Computed values

crystal  space group  system  method  remark  result
SrTiO3  Imma  -  DFT-r2SCAN  doubtful  mh* (harmonic average over directions) 1.282 m₀
K2PbTa2O7  I4/mmm  -  DFT-PBEsol  -  mh* (harmonic average over directions) 1.166 m₀; polycrystalline shear modulus in the Voigt-Reuss-Hill approximation 57.99 GPa; E_Hill 147.6 GPa; elastic constant C11 295.6 GPa; elastic constant C12 57.14 GPa
C2H5O3Re  P21/c  pressurized to 1.5 GPa  SG4  doubtful  mh* (harmonic average over directions) 7.245 m₀
Ba2SrMgTe4  P2/m  -  DFT-r2SCAN  -  mh* (harmonic average over directions) 0.382 m₀; polycrystalline shear modulus in the Voigt-Reuss-Hill approximation 18.43 GPa; E_Hill 47.03 GPa; Poisson's ratio (Hill) 0.276; polycrystalline longitudinal sound velocity 3.478 km/s
C2H8N6NiS2  P21/c  at 2 GPa  DFT (LDA)  doubtful  mh* (harmonic average over directions) 5.129 m₀
WCl6  R-3  -  HSE06+D3  doubtful  mh* (harmonic average over directions) 4.409 m₀
Na4AlGa3O8  P1  -  DFT-r2SCAN  doubtful  mh* (harmonic average over directions) 4.122 m₀
ordered In0.5Al0.5Se  I-42d  -  DFT (LDA)  -  mh* (harmonic average over directions) 0.415 m₀
CuGa2PS2  I-4m2  +1.5% uniaxial strain parallel to [001]  DFT-r2SCAN  -  mh* (harmonic average over directions) 0.406 m₀; E(ε) − E(0) 1.073 meV per atom; σ_uniaxial (tensile > 0) 1.191 GPa
InSbS2  R3m  (0001) in-plane biaxial strain of -0.75%  rVV10  -  mh* (harmonic average over directions) 0.307 m₀; E(ε) − E(0) 0.682 meV per atom; half-trace of the in-plane stress tensor (compression negative) -0.540 GPa
Sc3Al3WO12  R3  -  OFR2  -  mh* (harmonic average over directions) 7.009 m₀
InGa3Al4N8  P3m1  at 3 GPa  DFT-r2SCAN  -  mh* (harmonic average over directions) 0.822 m₀
FeTeCl7  P1  pressurized to 2 GPa  DFT (LDA)  doubtful  mh* (harmonic average over directions) 3.983 m₀
W2MoSe6  P-6m2  (0001) in-plane biaxial strain of +0.75%  r2SCAN+D3(BJ)  -  mh* (harmonic average over directions) 0.868 m₀; E(ε) − E(0) 1.579 meV per atom; half-trace of the in-plane stress tensor (compression negative) 1.679 GPa
C4H5NO4Se  P-1  lattice parameters set to C4H5NO4S values  DFT (LDA)  doubtful  mh* (harmonic average over directions) 3.473 m₀
Zn3V2O8  C2/m  -  DFT-PBEsol  -  mh* (harmonic average over directions) 2.233 m₀